Calculations on Nb2IrPt5 in I4/mmm, no. 139 with LDA (VWN) (remark: doubtful: it includes the strain energy of another functional's geometry) yield an alloy formation enthalpy from the Pm-3m parent compounds NbIr3 and NbPt3 of -9.248 meV/atom.